According to r2SCAN+rVV10, the reaction (O)2Si(SiCl3)Cl* + H2O → (O)2Si(SiCl3)(OH)* + HCl (co-reactant's ligand exchange; following O-H* + Si2Cl6 → O-Si(SiCl3)Cl2* + HCl and then O-H* + O-Si(SiCl3)Cl2* → (O)2Si(SiCl3)Cl* + HCl; the grafted Si is bonded to two O of the surface; SiCl3 = trichlorosilyl) on OH-covered a-SiO2 with 4.1 OH sites per nm² (cell area 1.45 nm²) (remark: one patch of a glass that a learned potential made) has a TS bond length of the new H-Cl bond of 1.90 Å, a TS bond length of the new Si-O bond of 1.77 Å, a saddle-point distance R(O···H) of the bond broken in the reaction of 1.02 Å and a saddle-point distance R(Si···Cl) of the bond broken in the reaction of 2.60 Å.